Relaxed structures from a DFT study of Sr on Ga's site in Ga2O3 (C2/m)

They can include metastable forms and reference structures, such as a clean host or a free molecule. Learned potentials proposed many of the starting structures, and made any amorphous part.

A periodic cell (Ga67O102Sr, net moment 1 μB), relaxed in HSE06:
170
Lattice="-3.3507 -4.5598 -11.2842 -1.3888 -12.1593 5.641 -10.8679 6.0797 -5.6454" pbc="T T T"
Ga -13.515 1.512 -15.269
O -13.036 -4.573 -13.497
O -13.067 -1.52 -13.497
O -13.035 1.53 -13.5
Ga -10.16 -0.006 -12.954
Ga -10.179 -3.056 -12.95
O -9.176 -4.57 -12.681
O -9.198 -1.538 -12.647
Ga -13.39 -6.09 -12.338
Ga -13.384 -3.045 -12.344
Ga -13.385 0.011 -12.341
O -11.494 -6.108 -11.652
O -5.376 -4.561 -11.656
O -11.526 -3.036 -11.662
O -11.508 -0.001 -11.656
O -7.421 -6.083 -10.968
O -13.56 -7.605 -10.944
O -13.568 -4.565 -10.945
O -7.44 -3.061 -10.908
O -13.574 -1.514 -10.934
Ga -11.719 -10.672 -10.272
Ga -11.697 -4.539 -10.264
Ga -11.677 -7.603 -10.236
Ga -5.544 -6.067 -10.229
Ga -5.52 -3.035 -10.245
Ga -11.693 -1.51 -10.242
Ga -11.698 1.523 -10.229
O -9.805 -4.516 -9.997
O -3.632 -6.09 -9.918
O -9.791 -1.516 -9.912
O -9.787 1.51 -9.927
Ga -8.799 -9.205 -9.833
O -9.706 -7.616 -9.731
Ga -8.765 -5.992 -9.698
Ga -8.791 -3.029 -9.609
Ga -8.806 -0.004 -9.605
O -12.038 -12.176 -9.082
O -12.07 -9.155 -9.143
O -12.066 -6.055 -9.139
O -5.813 -4.538 -9.104
O -12.05 -3.026 -9.09
O -5.872 -1.53 -9.069
O -12.038 0.006 -9.075
O -12.013 3.053 -9.076
O -5.906 -7.588 -9.047
O -7.99 -9.608 -8.166
O -8.141 -5.688 -8.042
O -8.355 -12.26 -7.818
O -8.352 -2.944 -7.841
O -8.338 0.027 -7.84
Ga -5.441 -13.681 -7.302
Ga -5.422 -10.646 -7.257
Ga -11.717 -9.165 -7.349
Ga -5.346 -7.591 -7.276
Ga -11.706 -6.033 -7.343
Ga -5.455 -4.55 -7.315
Ga -11.58 -3.027 -7.317
Ga -5.443 -1.518 -7.291
Ga -11.581 0.011 -7.3
Ga -11.555 3.05 -7.308
O -10.559 -10.612 -7.079
O -10.914 -7.603 -7.062
O -10.617 -4.564 -7.051
O -4.437 -12.166 -7.037
O -4.409 -9.145 -7.035
Sr -8.663 -7.643 -6.976
O -4.416 -6.042 -7.032
O -4.45 -3.033 -7.011
O -10.607 -1.505 -6.998
O -10.59 1.523 -7.002
O -10.571 4.565 -7.022
Ga -8.675 -13.753 -6.657
Ga -8.675 -4.486 -6.696
Ga -2.561 -3.044 -6.675
Ga -8.686 -1.478 -6.673
Ga -8.671 1.538 -6.689
Ga -8.665 -10.803 -6.595
O -6.766 -13.702 -5.991
O -6.751 -10.709 -5.979
O -12.958 -9.165 -5.976
O -12.961 -6.036 -5.971
O -6.752 -4.503 -5.995
O -6.78 -1.495 -5.997
O -6.781 1.522 -6
O -6.559 -7.621 -5.886
O -2.712 -4.571 -5.283
O -8.852 -2.987 -5.281
O -2.701 -1.519 -5.278
O -8.842 0.011 -5.275
O -8.835 3.028 -5.287
O -8.833 -12.235 -5.243
O -8.788 -9.344 -5.24
O -8.798 -5.91 -5.248
Ga -6.905 -12.179 -4.56
Ga -6.918 -9.129 -4.576
Ga -13.046 -7.595 -4.603
Ga -6.939 -6.081 -4.608
Ga -6.94 -3.036 -4.608
Ga -6.943 -0.003 -4.595
Ga -6.955 3.027 -4.598
O -4.997 -15.197 -4.278
O -4.992 -12.178 -4.263
O -11.117 -7.596 -4.292
O -11.184 -4.542 -4.274
O -5.027 -3.029 -4.255
O -5.034 0 -4.268
O -5.002 -9.149 -4.231
O -5.028 -6.075 -4.23
O -11.207 -1.494 -4.241
O -11.177 1.515 -4.248
Ga -4.003 -13.692 -3.969
Ga -4.009 -10.658 -3.964
Ga -10.156 -9.142 -4.005
Ga -4.048 -7.604 -3.99
Ga -10.152 -6.047 -4.006
Ga -4.049 -4.556 -3.994
Ga -10.197 -3.024 -3.991
Ga -4.038 -1.514 -3.991
Ga -10.171 0.001 -3.975
Ga -10.165 3.034 -3.987
O -7.233 -10.663 -3.414
O -7.319 -7.605 -3.43
O -7.254 -4.542 -3.44
O -7.279 -1.524 -3.44
O -7.294 1.51 -3.437
O -3.556 -13.683 -2.191
O -3.566 -10.652 -2.186
O -9.728 -9.122 -2.219
O -3.58 -7.605 -2.205
O -9.712 -6.064 -2.22
O -3.552 -4.557 -2.23
O -9.71 -3.037 -2.224
O -3.562 -1.524 -2.226
O -3.577 1.491 -2.203
Ga -6.831 -7.592 -1.667
Ga -6.821 -4.553 -1.682
Ga -6.816 -1.529 -1.675
Ga -6.817 -10.637 -1.641
O -5.836 -12.163 -1.356
O -5.839 -9.108 -1.361
O -5.832 -6.073 -1.374
O -11.962 -4.554 -1.388
O -5.83 -3.043 -1.318
Ga -10.055 -7.593 -1.083
Ga -3.915 -6.081 -1.089
Ga -10.051 -4.553 -1.063
Ga -3.899 -3.034 -1.092
Ga -3.91 -0.02 -1.056
Ga -3.945 -12.165 -1.023
Ga -3.936 -9.124 -1.046
O -2.055 -9.102 -0.363
O -8.183 -7.61 -0.38
O -8.145 -4.546 -0.369
O -2.024 -3.034 -0.354
O -2.044 -6.076 -0.332
O -10.23 -6.093 0.333
O -4.061 -4.552 0.281
O -4.114 -10.615 0.375
O -4.105 -7.58 0.382
Ga -2.233 -7.615 1.019
Ga -2.2 -4.518 1.037
Ga -2.224 -10.637 1.06
O -6.464 -6.135 1.314
O -6.439 -9.13 1.379
Ga -5.445 -10.641 1.671
Ga -5.443 -7.624 1.69
O -2.541 -12.165 2.209
O -2.566 -9.105 2.21
O -2.643 -6.025 2.254
Ga -2.077 -12.155 3.977

A periodic cell (Ga67O102Sr, charge +1, net moment 2 μB), relaxed in HSE06:
170
Lattice="-3.3507 -4.5598 -11.2842 -1.3888 -12.1593 5.641 -10.8679 6.0797 -5.6454" pbc="T T T"
Ga -13.504 1.508 -15.269
O -13.03 -4.576 -13.493
O -13.06 -1.521 -13.502
O -13.022 1.531 -13.504
Ga -10.153 -0.006 -12.96
Ga -10.179 -3.058 -12.949
O -9.179 -4.578 -12.663
O -9.196 -1.541 -12.647
Ga -13.404 -6.087 -12.329
Ga -13.375 -3.046 -12.346
Ga -13.361 0.01 -12.343
O -11.522 -3.045 -11.656
O -11.496 -0.002 -11.657
O -11.494 -6.116 -11.636
O -5.378 -4.563 -11.618
O -7.404 -6.093 -11.014
O -13.585 -7.615 -10.93
O -13.574 -4.575 -10.941
O -7.45 -3.071 -10.903
O -13.565 -1.518 -10.937
Ga -11.71 -10.667 -10.272
Ga -5.539 -6.108 -10.257
Ga -11.711 -4.541 -10.258
Ga -5.565 -3.03 -10.263
Ga -11.706 -7.606 -10.229
Ga -11.689 -1.51 -10.239
Ga -11.684 1.527 -10.234
O -9.807 -4.516 -9.972
O -3.652 -6.08 -9.892
O -9.785 -1.511 -9.906
O -9.773 1.523 -9.936
Ga -8.778 -9.21 -9.827
Ga -8.783 -5.998 -9.838
O -9.676 -7.603 -9.69
Ga -8.794 -3.02 -9.596
Ga -8.802 0.007 -9.61
O -12.034 -12.171 -9.088
O -12.051 -9.151 -9.135
O -5.915 -7.597 -9.052
O -12.056 -6.06 -9.129
O -12.036 -3.032 -9.085
O -5.897 -1.543 -9.07
O -12.027 0.009 -9.079
O -12.006 3.055 -9.082
O -5.99 -4.614 -9.035
O -7.973 -9.605 -8.167
O -7.988 -5.598 -8.168
O -8.347 -12.26 -7.829
O -8.356 -2.942 -7.822
O -8.33 0.035 -7.844
Ga -5.452 -13.678 -7.307
Ga -5.424 -10.645 -7.255
Ga -11.688 -9.162 -7.342
Ga -5.322 -7.596 -7.287
Ga -11.695 -6.048 -7.335
Ga -5.423 -4.553 -7.263
Ga -11.557 -3.042 -7.317
Ga -5.449 -1.517 -7.295
Ga -11.576 0.006 -7.303
Ga -11.539 3.047 -7.318
O -10.549 -10.617 -7.086
O -10.869 -7.603 -7.054
O -10.561 -4.588 -7.082
O -4.446 -12.167 -7.037
O -4.4 -9.15 -7.04
Sr -8.619 -7.603 -7.025
O -4.395 -6.044 -7.04
O -4.443 -3.032 -7.028
O -10.599 -1.51 -6.993
O -10.583 1.519 -7.004
O -10.572 4.569 -7.007
Ga -8.68 -13.743 -6.669
Ga -2.542 -3.042 -6.681
Ga -8.682 -1.448 -6.668
Ga -8.667 1.55 -6.697
Ga -8.656 -10.79 -6.618
Ga -8.672 -4.404 -6.607
O -6.778 -13.707 -5.995
O -6.753 -10.702 -5.98
O -12.943 -9.156 -5.981
O -12.952 -6.037 -5.975
O -6.758 -4.496 -5.99
O -6.778 -1.497 -5.993
O -6.782 1.529 -6.003
O -6.55 -7.601 -5.905
O -8.833 -12.224 -5.254
O -8.784 -9.299 -5.285
O -8.79 -5.894 -5.286
O -2.7 -4.567 -5.293
O -8.852 -2.966 -5.251
O -2.693 -1.516 -5.29
O -8.839 0.018 -5.274
O -8.838 3.039 -5.291
Ga -6.926 -12.175 -4.562
Ga -6.92 -9.125 -4.591
Ga -13.039 -7.593 -4.602
Ga -6.924 -6.08 -4.599
Ga -6.925 -3.02 -4.583
Ga -6.939 0.009 -4.596
Ga -6.953 3.033 -4.6
O -5.017 -12.187 -4.266
O -11.109 -7.584 -4.294
O -11.174 -4.534 -4.292
O -5.016 -3.032 -4.262
O -5.032 0.002 -4.268
O -5.06 -15.233 -4.238
O -5.007 -9.15 -4.242
O -5.016 -6.073 -4.243
O -11.212 -1.482 -4.236
O -11.178 1.519 -4.247
Ga -4.048 -13.711 -3.971
Ga -4.028 -10.668 -3.97
Ga -10.14 -9.128 -4.024
Ga -4.044 -7.61 -3.997
Ga -10.145 -6.039 -4.018
Ga -4.031 -4.559 -4.002
Ga -10.212 -3.01 -3.968
Ga -4.03 -1.51 -4.008
Ga -10.167 0.009 -3.972
Ga -10.165 3.038 -3.99
O -7.254 -10.655 -3.423
O -7.322 -7.599 -3.443
O -7.251 -4.539 -3.439
O -7.276 -1.514 -3.437
O -7.291 1.515 -3.437
O -3.563 -13.687 -2.203
O -3.57 -10.659 -2.196
O -9.727 -9.112 -2.231
O -3.576 -7.61 -2.213
O -9.712 -6.052 -2.229
O -3.541 -4.566 -2.239
O -9.714 -3.031 -2.209
O -3.547 -1.525 -2.244
O -3.573 1.491 -2.207
Ga -6.822 -10.634 -1.65
Ga -6.831 -7.593 -1.675
Ga -6.822 -4.554 -1.676
Ga -6.829 -1.53 -1.674
O -5.842 -12.163 -1.367
O -5.838 -9.108 -1.373
O -5.831 -6.074 -1.386
O -11.972 -4.549 -1.371
O -5.83 -3.039 -1.312
Ga -3.932 -9.13 -1.059
Ga -10.049 -7.587 -1.094
Ga -3.914 -6.091 -1.096
Ga -10.057 -4.551 -1.059
Ga -3.89 -3.047 -1.125
Ga -3.908 -0.021 -1.088
Ga -3.946 -12.167 -1.033
O -2.039 -9.116 -0.374
O -8.183 -7.601 -0.387
O -8.145 -4.536 -0.362
O -2.015 -3.038 -0.365
O -2.04 -6.081 -0.333
O -10.23 -6.082 0.333
O -4.056 -4.551 0.268
O -4.108 -10.618 0.367
O -4.098 -7.586 0.371
Ga -2.23 -7.626 1.003
Ga -2.197 -4.529 1.024
Ga -2.223 -10.64 1.057
O -6.454 -6.13 1.306
O -6.436 -9.128 1.373
Ga -5.442 -10.637 1.661
Ga -5.438 -7.623 1.68
O -2.536 -12.163 2.216
O -2.56 -9.107 2.202
O -2.651 -6.021 2.255
Ga -2.077 -12.153 3.987

A periodic cell (Ga67O102Sr, charge +2, net moment 1 μB), relaxed in HSE06:
170
Lattice="-3.3507 -4.5598 -11.2842 -1.3888 -12.1593 5.641 -10.8679 6.0797 -5.6454" pbc="T T T"
Ga -13.507 1.509 -15.272
O -13.021 -4.583 -13.484
O -13.051 -1.519 -13.506
O -13.011 1.537 -13.508
Ga -10.182 -3.063 -12.955
Ga -10.148 -0.02 -12.965
O -9.183 -4.581 -12.664
O -9.194 -1.55 -12.653
Ga -13.403 -6.089 -12.32
Ga -13.36 -3.047 -12.346
Ga -13.351 0.009 -12.347
O -11.518 -3.05 -11.652
O -11.492 0.005 -11.661
O -11.488 -6.128 -11.611
O -5.38 -4.567 -11.615
O -7.405 -6.099 -11.014
O -13.582 -7.62 -10.912
O -13.557 -4.595 -10.92
O -7.45 -3.077 -10.906
O -13.555 -1.52 -10.938
Ga -11.697 -10.663 -10.27
Ga -5.539 -6.114 -10.26
Ga -5.569 -3.024 -10.269
Ga -11.704 -7.608 -10.239
Ga -11.7 -4.549 -10.244
Ga -11.686 -1.517 -10.238
Ga -11.688 1.517 -10.231
O -9.803 -4.523 -9.965
O -9.769 1.52 -9.958
O -3.648 -6.08 -9.905
O -9.786 -1.516 -9.911
Ga -8.763 -9.216 -9.814
Ga -8.769 -5.997 -9.821
O -9.66 -7.606 -9.595
Ga -8.793 -3.022 -9.599
Ga -8.8 -0.003 -9.62
O -12.031 -12.163 -9.093
O -11.998 -9.122 -9.094
O -5.911 -7.599 -9.051
O -12.003 -6.096 -9.081
O -12.03 -3.041 -9.079
O -5.907 -1.543 -9.074
O -12.023 0.007 -9.078
O -11.965 3.067 -9.088
O -5.993 -4.621 -9.031
O -7.948 -9.625 -8.169
O -7.961 -5.578 -8.169
O -8.334 0.041 -7.852
O -8.346 -12.271 -7.838
O -8.357 -2.933 -7.824
Ga -5.453 -13.674 -7.303
Ga -11.713 -9.212 -7.306
Ga -5.296 -7.599 -7.292
Ga -11.722 -6.001 -7.295
Ga -5.424 -4.559 -7.256
Ga -11.552 -3.031 -7.312
Ga -5.469 -1.516 -7.297
Ga -11.577 0.009 -7.3
Ga -11.535 3.051 -7.312
Ga -5.41 -10.645 -7.247
O -10.545 -10.622 -7.082
Sr -8.564 -7.602 -7.063
O -10.558 -4.586 -7.068
O -4.439 -12.17 -7.03
O -4.382 -9.155 -7.035
O -4.382 -6.041 -7.045
O -4.457 -3.03 -7.03
O -10.599 -1.505 -6.987
O -10.584 1.522 -7.008
O -10.562 4.575 -7.04
O -10.893 -7.603 -6.802
Ga -8.679 -13.75 -6.674
Ga -2.569 -3.047 -6.69
Ga -8.684 -1.442 -6.668
Ga -8.672 1.554 -6.709
Ga -8.631 -10.797 -6.639
Ga -8.65 -4.399 -6.623
O -6.78 -13.708 -5.996
O -6.74 -10.707 -5.978
O -12.969 -9.148 -5.978
O -12.981 -6.045 -5.968
O -6.751 -4.496 -5.981
O -6.788 -1.494 -5.988
O -6.797 1.544 -6.017
O -6.537 -7.602 -5.919
O -8.832 -12.222 -5.263
O -8.765 -9.293 -5.32
O -8.773 -5.903 -5.313
O -2.701 -4.561 -5.291
O -2.73 -1.515 -5.285
O -8.843 0.021 -5.274
O -8.842 3.052 -5.308
O -8.853 -2.972 -5.25
Ga -6.931 -12.173 -4.56
Ga -6.902 -9.125 -4.601
Ga -13.132 -7.592 -4.614
Ga -6.91 -6.081 -4.602
Ga -6.94 -3.023 -4.573
Ga -6.955 0.01 -4.595
Ga -6.955 3.035 -4.608
O -11.064 -7.585 -4.542
O -5.023 -12.186 -4.259
O -11.172 -4.532 -4.301
O -5.033 -3.04 -4.252
O -5.051 0.009 -4.272
O -5.067 -15.236 -4.234
O -4.998 -9.15 -4.243
O -5.01 -6.078 -4.244
O -11.214 -1.478 -4.228
O -11.175 1.521 -4.245
Ga -10.098 -9.167 -4.059
Ga -4.059 -13.711 -3.965
Ga -4.027 -10.671 -3.967
Ga -4.032 -7.611 -3.996
Ga -10.105 -6.001 -4.045
Ga -4.034 -4.56 -4
Ga -10.211 -3.002 -3.964
Ga -4.072 -1.51 -4
Ga -10.164 0.011 -3.964
Ga -10.16 3.039 -3.993
O -7.323 -7.601 -3.455
O -7.268 -10.645 -3.43
O -7.268 -4.55 -3.432
O -7.284 -1.516 -3.428
O -7.302 1.521 -3.442
O -9.76 -9.091 -2.268
O -9.744 -6.067 -2.254
O -3.572 -13.685 -2.196
O -3.562 -10.663 -2.194
O -3.566 -7.61 -2.212
O -3.536 -4.563 -2.239
O -9.713 -3.037 -2.201
O -3.551 -1.527 -2.247
O -3.569 1.483 -2.212
Ga -6.833 -10.627 -1.658
Ga -6.825 -7.594 -1.686
Ga -6.82 -4.559 -1.672
Ga -6.831 -1.534 -1.666
O -5.861 -12.16 -1.373
O -5.836 -9.11 -1.38
O -5.827 -6.076 -1.389
O -11.975 -4.547 -1.367
O -5.838 -3.044 -1.287
Ga -3.932 -9.129 -1.06
Ga -10.047 -7.587 -1.088
Ga -3.912 -6.09 -1.096
Ga -10.065 -4.553 -1.057
Ga -3.893 -3.048 -1.123
Ga -3.913 -0.024 -1.087
Ga -3.978 -12.16 -1.039
O -2.038 -9.124 -0.371
O -8.185 -7.595 -0.402
O -8.147 -4.542 -0.35
O -2.012 -3.036 -0.367
O -2.038 -6.08 -0.329
O -10.22 -6.067 0.337
O -4.054 -4.549 0.27
O -4.113 -10.623 0.371
O -4.094 -7.588 0.369
Ga -2.228 -7.629 0.999
Ga -2.192 -4.527 1.021
Ga -2.231 -10.632 1.064
O -6.449 -6.127 1.304
O -6.442 -9.127 1.364
Ga -5.453 -10.636 1.661
Ga -5.437 -7.627 1.672
O -2.498 -12.175 2.212
O -2.557 -9.108 2.205
O -2.645 -6.019 2.262
Ga -2.079 -12.149 3.997

A periodic cell (Ga67O102Sr, charge +1, net moment 2 μB), relaxed in HSE06:
170
Lattice="-3.3507 -4.5598 -11.2842 -1.3888 -12.1593 5.641 -10.8679 6.0797 -5.6454" pbc="T T T"
Ga -13.502 1.508 -15.271
O -13.028 -4.577 -13.494
O -13.058 -1.521 -13.503
O -13.02 1.531 -13.505
Ga -10.177 -3.059 -12.951
Ga -10.152 -0.007 -12.961
O -9.178 -4.578 -12.664
O -9.195 -1.542 -12.648
Ga -13.402 -6.087 -12.33
Ga -13.374 -3.047 -12.347
Ga -13.36 0.009 -12.345
O -11.521 -3.045 -11.657
O -11.495 -0.002 -11.658
O -11.493 -6.117 -11.637
O -5.377 -4.564 -11.619
O -7.402 -6.094 -11.016
O -13.584 -7.616 -10.931
O -13.573 -4.575 -10.942
O -7.449 -3.072 -10.904
O -13.563 -1.519 -10.938
Ga -11.708 -10.668 -10.273
Ga -5.538 -6.109 -10.258
Ga -11.709 -4.542 -10.259
Ga -5.564 -3.031 -10.263
Ga -11.704 -7.607 -10.23
Ga -11.687 -1.511 -10.24
Ga -11.682 1.526 -10.235
O -9.806 -4.517 -9.973
O -3.651 -6.081 -9.893
O -9.784 -1.512 -9.907
O -9.771 1.522 -9.937
Ga -8.776 -9.211 -9.829
Ga -8.782 -5.999 -9.839
O -9.674 -7.604 -9.691
Ga -8.793 -3.02 -9.597
Ga -8.8 0.006 -9.611
O -12.032 -12.171 -9.089
O -12.049 -9.152 -9.136
O -5.914 -7.598 -9.053
O -12.055 -6.06 -9.13
O -12.034 -3.033 -9.086
O -5.896 -1.544 -9.071
O -12.026 0.008 -9.08
O -12.005 3.055 -9.083
O -5.989 -4.615 -9.036
O -7.971 -9.606 -8.169
O -7.987 -5.599 -8.169
O -8.346 -12.26 -7.83
O -8.354 -2.943 -7.823
O -8.328 0.035 -7.845
Ga -5.45 -13.679 -7.308
Ga -5.423 -10.645 -7.256
Ga -11.687 -9.163 -7.343
Ga -5.321 -7.597 -7.288
Ga -11.694 -6.049 -7.336
Ga -5.422 -4.554 -7.264
Ga -11.556 -3.042 -7.318
Ga -5.448 -1.517 -7.296
Ga -11.574 0.006 -7.304
Ga -11.538 3.047 -7.319
O -10.547 -10.618 -7.087
O -10.868 -7.604 -7.055
O -10.56 -4.588 -7.083
O -4.444 -12.167 -7.038
O -4.398 -9.151 -7.041
Sr -8.618 -7.603 -7.026
O -4.394 -6.045 -7.041
O -4.442 -3.032 -7.029
O -10.598 -1.511 -6.994
O -10.582 1.519 -7.005
O -10.571 4.569 -7.008
Ga -8.679 -13.744 -6.67
Ga -2.54 -3.042 -6.682
Ga -8.681 -1.449 -6.669
Ga -8.665 1.55 -6.698
Ga -8.655 -10.79 -6.619
Ga -8.67 -4.404 -6.608
O -6.777 -13.708 -5.996
O -6.751 -10.703 -5.981
O -12.941 -9.157 -5.982
O -12.951 -6.038 -5.976
O -6.756 -4.497 -5.991
O -6.777 -1.498 -5.994
O -6.78 1.528 -6.004
O -6.548 -7.601 -5.906
O -8.832 -12.225 -5.255
O -8.782 -9.299 -5.286
O -8.789 -5.895 -5.287
O -2.699 -4.567 -5.294
O -8.85 -2.967 -5.252
O -2.692 -1.517 -5.291
O -8.837 0.017 -5.275
O -8.837 3.039 -5.292
Ga -6.924 -12.176 -4.563
Ga -6.918 -9.126 -4.592
Ga -13.038 -7.593 -4.603
Ga -6.923 -6.081 -4.6
Ga -6.924 -3.02 -4.584
Ga -6.938 0.008 -4.598
Ga -6.952 3.032 -4.602
O -5.015 -12.188 -4.267
O -11.108 -7.585 -4.295
O -11.173 -4.535 -4.293
O -5.014 -3.032 -4.263
O -5.03 0.001 -4.269
O -5.058 -15.234 -4.239
O -5.006 -9.151 -4.243
O -5.015 -6.074 -4.244
O -11.21 -1.483 -4.237
O -11.177 1.519 -4.249
Ga -4.046 -13.712 -3.972
Ga -4.026 -10.669 -3.971
Ga -10.139 -9.129 -4.025
Ga -4.042 -7.611 -3.998
Ga -10.144 -6.039 -4.019
Ga -4.03 -4.56 -4.003
Ga -10.21 -3.011 -3.969
Ga -4.029 -1.511 -4.009
Ga -10.165 0.008 -3.973
Ga -10.163 3.037 -3.991
O -7.252 -10.656 -3.424
O -7.321 -7.6 -3.444
O -7.25 -4.54 -3.44
O -7.275 -1.515 -3.438
O -7.289 1.514 -3.438
O -3.562 -13.687 -2.204
O -3.569 -10.66 -2.197
O -9.725 -9.112 -2.232
O -3.574 -7.611 -2.214
O -9.71 -6.053 -2.23
O -3.54 -4.567 -2.24
O -9.712 -3.032 -2.21
O -3.546 -1.526 -2.245
O -3.572 1.49 -2.208
Ga -6.82 -10.635 -1.651
Ga -6.829 -7.594 -1.676
Ga -6.821 -4.554 -1.677
Ga -6.827 -1.531 -1.675
O -5.84 -12.163 -1.368
O -5.837 -9.109 -1.374
O -5.829 -6.075 -1.387
O -11.971 -4.55 -1.372
O -5.828 -3.04 -1.313
Ga -3.931 -9.131 -1.06
Ga -10.048 -7.587 -1.095
Ga -3.913 -6.091 -1.097
Ga -10.055 -4.552 -1.06
Ga -3.889 -3.048 -1.126
Ga -3.907 -0.022 -1.089
Ga -3.945 -12.168 -1.034
O -2.038 -9.117 -0.375
O -8.182 -7.602 -0.389
O -8.144 -4.537 -0.363
O -2.014 -3.039 -0.366
O -2.038 -6.081 -0.335
O -10.229 -6.083 0.332
O -4.055 -4.551 0.267
O -4.107 -10.619 0.366
O -4.096 -7.587 0.37
Ga -2.228 -7.626 1.002
Ga -2.196 -4.53 1.023
Ga -2.222 -10.641 1.056
O -6.453 -6.13 1.305
O -6.435 -9.129 1.372
Ga -5.44 -10.638 1.66
Ga -5.436 -7.624 1.679
O -2.535 -12.163 2.215
O -2.558 -9.108 2.201
O -2.65 -6.022 2.254
Ga -2.076 -12.154 3.986

A periodic cell (Ga67O102Sr, net moment 1 μB), relaxed in HSE06:
170
Lattice="-3.3507 -4.5598 -11.2842 -1.3888 -12.1593 5.641 -10.8679 6.0797 -5.6454" pbc="T T T"
Ga -13.5 1.511 -15.267
O -13.038 -4.578 -13.502
O -13.063 -1.523 -13.502
O -13.028 1.529 -13.498
Ga -10.183 -3.063 -12.954
Ga -10.173 -0.022 -12.962
O -9.181 -4.579 -12.665
O -9.202 -1.548 -12.654
Ga -13.397 -3.052 -12.352
Ga -13.412 -6.088 -12.334
Ga -13.375 0.003 -12.34
O -11.53 -3.045 -11.665
O -11.514 -0.014 -11.657
O -11.501 -6.107 -11.647
O -5.376 -4.563 -11.619
O -7.404 -6.088 -11.005
O -13.578 -7.616 -10.928
O -13.579 -4.57 -10.944
O -7.449 -3.068 -10.908
O -13.576 -1.525 -10.939
Ga -11.694 -10.668 -10.269
Ga -5.537 -6.123 -10.251
Ga -11.715 -4.538 -10.267
Ga -5.563 -3.028 -10.269
Ga -11.686 -7.606 -10.229
Ga -11.692 -1.511 -10.248
Ga -11.687 1.527 -10.237
O -9.81 -4.509 -9.977
O -3.646 -6.077 -9.894
O -9.783 -1.504 -9.917
O -9.783 1.523 -9.92
Ga -8.796 -6 -9.84
Ga -8.762 -9.212 -9.699
O -9.704 -7.588 -9.733
Ga -8.795 -3.014 -9.605
Ga -8.787 0.014 -9.635
O -12.043 -12.178 -9.092
O -12.056 -9.155 -9.138
O -5.902 -7.61 -9.052
O -12.068 -6.051 -9.137
O -12.031 -3.03 -9.089
O -5.896 -1.536 -9.086
O -12.038 0.007 -9.093
O -12.015 3.055 -9.079
O -5.982 -4.613 -9.041
O -7.987 -5.596 -8.172
O -8.133 -9.512 -8.044
O -8.32 0.038 -7.861
O -8.341 -12.257 -7.849
O -8.348 -2.942 -7.832
Ga -5.452 -10.656 -7.322
Ga -11.693 -9.176 -7.344
Ga -5.343 -7.608 -7.28
Ga -11.709 -6.041 -7.344
Ga -5.42 -4.557 -7.269
Ga -11.55 -3.04 -7.319
Ga -5.447 -1.514 -7.312
Ga -11.573 0.006 -7.322
Ga -11.55 3.042 -7.312
O -10.602 -10.643 -7.052
O -10.906 -7.603 -7.059
O -10.555 -4.592 -7.085
O -4.445 -12.172 -7.025
O -4.418 -9.16 -7.042
Sr -8.656 -7.559 -6.979
O -4.403 -6.054 -7.043
O -4.444 -3.031 -7.036
O -10.584 -1.509 -7.025
O -10.578 1.519 -7.024
O -10.574 4.563 -7.007
Ga -8.681 -13.718 -6.679
Ga -8.66 -10.715 -6.7
Ga -2.546 -3.04 -6.676
Ga -8.674 -1.443 -6.681
Ga -8.666 1.546 -6.702
Ga -8.662 -4.399 -6.607
O -6.775 -13.711 -6.004
O -6.743 -10.701 -5.994
O -12.952 -9.157 -5.977
O -12.956 -6.032 -5.975
O -6.749 -4.495 -5.994
O -6.77 -1.493 -6.003
O -6.776 1.528 -6.009
O -6.554 -7.586 -5.89
O -8.832 -12.208 -5.285
O -2.709 -4.565 -5.29
O -8.827 -2.968 -5.261
O -2.695 -1.512 -5.286
O -8.831 0.02 -5.287
O -8.831 3.042 -5.294
O -8.788 -9.288 -5.249
O -8.785 -5.856 -5.245
Ga -6.931 -12.161 -4.599
Ga -6.929 -9.126 -4.606
Ga -13.041 -7.595 -4.601
Ga -6.92 -6.077 -4.583
Ga -6.913 -3.02 -4.586
Ga -6.934 0.01 -4.607
Ga -6.947 3.033 -4.606
O -5.019 -12.189 -4.261
O -11.113 -7.587 -4.292
O -11.167 -4.542 -4.289
O -5.007 -3.025 -4.268
O -11.148 -1.519 -4.29
O -5.028 0.005 -4.266
O -11.152 1.527 -4.281
O -5.054 -15.23 -4.238
O -5.015 -9.146 -4.239
O -5.011 -6.067 -4.243
Ga -4.042 -13.707 -3.971
Ga -4.038 -10.665 -3.976
Ga -10.143 -9.132 -4.012
Ga -4.05 -7.609 -3.994
Ga -10.148 -6.045 -4.003
Ga -4.03 -4.554 -3.986
Ga -10.178 -3.033 -3.971
Ga -4.025 -1.506 -3.995
Ga -10.174 0.002 -3.984
Ga -10.159 3.039 -3.992
O -7.248 -10.658 -3.429
O -7.319 -7.597 -3.436
O -7.23 -4.529 -3.427
O -7.272 -1.511 -3.445
O -7.289 1.513 -3.443
O -3.565 -13.685 -2.2
O -3.573 -10.655 -2.2
O -9.724 -9.111 -2.223
O -3.577 -7.609 -2.217
O -9.713 -6.06 -2.218
O -3.554 -4.559 -2.222
O -9.704 -3.041 -2.206
O -3.549 -1.527 -2.231
O -3.577 1.495 -2.206
Ga -6.817 -10.634 -1.66
Ga -6.824 -7.596 -1.672
Ga -6.805 -4.555 -1.658
Ga -6.832 -1.53 -1.679
O -5.841 -12.163 -1.366
O -5.834 -9.112 -1.371
O -5.822 -6.08 -1.393
O -11.965 -4.557 -1.366
O -5.827 -3.03 -1.318
Ga -3.922 -9.12 -1.054
Ga -10.049 -7.592 -1.082
Ga -3.909 -6.091 -1.071
Ga -10.049 -4.554 -1.05
Ga -3.894 -3.054 -1.089
Ga -3.907 -0.016 -1.084
Ga -3.948 -12.16 -1.032
O -2.027 -9.122 -0.377
O -8.178 -7.604 -0.387
O -2.036 -6.082 -0.381
O -8.146 -4.54 -0.365
O -2.018 -3.042 -0.357
O -10.225 -6.087 0.338
O -4.07 -4.559 0.312
O -4.106 -10.619 0.368
O -4.083 -7.6 0.36
Ga -2.189 -7.613 1.024
Ga -2.216 -10.637 1.055
Ga -2.198 -4.577 1.052
O -6.448 -6.129 1.286
O -6.433 -9.124 1.367
Ga -5.439 -10.631 1.662
Ga -5.427 -7.614 1.663
O -2.533 -12.164 2.216
O -2.541 -9.121 2.2
O -2.469 -6.107 2.173
Ga -2.076 -12.157 3.988
Ga -2.089 -9.123 3.975
